{"formula": "orthorhombic Hf3NbN4", "sg": "Fmmm, orthorhombic", "xc": "DFT-r2SCAN", "mass density [g/cm³]": 12.53, "average nearest-neighbour interatomic distance [Å]": 2.217, "length of lattice vector a [Å]": 6.397, "lattice parameter b [Å]": 8.995, "unit cell dimension c [Å]": 12.61}
{"formula": "orthorhombic Pd2AlPb3", "sg": "Fmm2, orthorhombic", "xc": "optB88-vdW", "electronic density of states near the Fermi level (within about 0.2 eV) [states/eV per atom]": 0.389}